Calculated properties

1. Sb adatom on free-standing monolayer phosphorene: HSE06 hybrid DFT (remark: not checked against measurements) binding energy of the free neutral atom to the sheet (positive if bound) 0.56 eV
2. hydroxylated α-Al2O3(0001), with 15.3 bridging OH per nm², band of the O-H stretch of OH bonded to Mo (one mode per cell) at the reacting site after the step O-MoF5* + H2O → O-MoF4(OH)* + HF (earlier: MoF6 binds at O-H and loses F as HF), 1.4 nm² cell: rev-vdW-DF2 (remark: not checked against measurements; the product may have lower forms) absolute IR intensity A per cell (E-field perpendicular to the surface) 30 km/mol
3. amorphous MoO3 with 4.1 OH per nm² (a model of molybdenum's native oxide), tetrakis(dimethylamido)hafnium adsorbed on a full inhibitor layer of (dimethylamino)trimethylsilane (bound by SiMe3(NMe2) + H* → SiC3H9* + C2H7N; 2.7 per nm²), 1.46 nm² cell, gas at 10 Pa: transition-state theory on rev-vdW-DF2//r2SCAN+rVV10 (remark: not checked against measurements; one patch of a glass that a learned potential made; with estimated vibrations) log10 of the equilibrium fractional coverage by the intact molecule at 250 °C, ignoring reactions -9.5
4. amorphous In-Sb oxide (In:Sb = 5:1): DD-RSH-CAM (Thomas-Fermi range) (remark: a learned potential made the glass; not checked against measurements; this method's gaps are too wide, to judge by measurements on In-Ga-Zn oxides; larger cells give narrower gaps) computed gap with band-tail states included 3.46 eV
5. tetragonal (P42/nmc) Hf0.5Zr0.5O2 doped with 6.25 at.% Ti (cation basis), epitaxially strained to the (001) plane of the polar phase at -3% biaxial strain, in its own lowest-energy orientation, single Hf15Zr15Ti2O64 SQS: r2SCAN+rVV10 (remark: the tetragonal cell is distorted, and is tetragonal only on average) average Born effective charge of Ti 5.13 e, average Born effective charge of Hf 5.31 e, average Born effective charge of Zr 5.39 e, average Born effective charge of O -2.67 e
6. polar o-HfO2 (110) (bulk Pmn2_1, free-standing slab, 5 cation layers), Miller indices referred to a 3.4 × 5.1 × 3.8 Å cell, clean surface: LDA on r2SCAN+rVV10 geometries (remark: not checked against measurements) surface energy (mean of both faces) 1.58 J/m2, excess energy over the monoclinic bulk crystal (space group P21/c) 560.7 meV per cation, E(parent bulk) − E(monoclinic P21/c bulk) 101.0 meV per cation, absolute value of the vacuum-level discontinuity across the film 0.00 eV
7. Si–Cl bond cleavage in SiH3-Cl by HF in aqueous solution, 3 additional explicit water molecules, 1 M etchant, associative mechanism: r2SCAN-D4/SMD//B3LYP-D4 (remark: this method missed its lab check) Gibbs free energy of the reactant complex relative to the separated reactants at 25 °C 21.6 kJ/mol, ΔG(separated reactants → TS1) for Si-F formation with 2 H transfers at 25 °C 22.6 kJ/mol, ΔG(INT) vs. separated reactants (adduct, 25 °C) 7.5 kJ/mol, Gibbs free energy of the product complex relative to the separated reactants at 25 °C -13.6 kJ/mol
8. bare TiN (100) substrate, N atom (bonded to 2 C and Hf, and to Ti of the surface; N-C 1.46 Å, N-Hf 2.10 Å, N-surface Ti 2.39 Å) of intact adsorbed Hf(NMe2)4, coverage = 0.86/nm2: PBEsol ΔSCF on r2SCAN+rVV10 geometries (remark: its lab check passed, but had no case like this; the hole is probably overscreened in this small cell) N 1s binding energy (referenced to the Fermi level, calibrated to one measured line) 399.57 eV, N 1s relative binding energy (substrate line set to zero) 2.13 eV
9. abstraction WF5(g) + H(g) → WF4(g) + HF(g): ωB97X-D3(BJ) entropy of reaction at 298 K and 1 bar 17.1 J/(mol K), change in zero-point energy on reaction 19.4 kJ/mol
10. step NH2* + O* → NH* + OH* on RuAl(100) with Al termination: harmonic transition-state theory on optB88-vdW//rev-vdW-DF2 (remark: the same calculation in rev-vdW-DF2 missed its lab check on barriers; a lower minimum lies just before the saddle) log10 of the forward rate coefficient in s⁻¹ per surface site at 200 °C, for unit coverages of the reactants 6.2, log10 of the forward rate coefficient in s⁻¹ per surface site at 300 °C, for unit coverages of the reactants 7.4, log10 of the forward rate coefficient in s⁻¹ per surface site at 400 °C, for unit coverages of the reactants 8.3
11. tetragonal P42/nmc HfO2 with Al substituting 6.25% of the cation sites and charge-compensating vacancies on 1.56% of the O sites, epitaxially strained to the (001) plane of the polar phase at 0% biaxial strain, in its own lowest-energy orientation, single Hf30Al2O63 SQS: r2SCAN+rVV10 (remark: this method missed its lab check; the tetragonal cell is distorted, and is tetragonal only on average) film energy relative to the polar orthorhombic phase (Pca2_1) film 25.4 meV per formula unit
12. Ge(001)-(2×1) with all other surface sites capped by H, reaction H2O(g) → OH* + H* (dissociative adsorption) at the two atoms of one dimer (bare Ge and bare Ge), 2.56 nm² supercell: rev-vdW-DF2//r2SCAN+rVV10 (remark: not checked against measurements) adsorption energy before reaction, E(adsorbed) − E(separated) -0.48 eV, overall reaction energy, from the separated reactants to the product -1.02 eV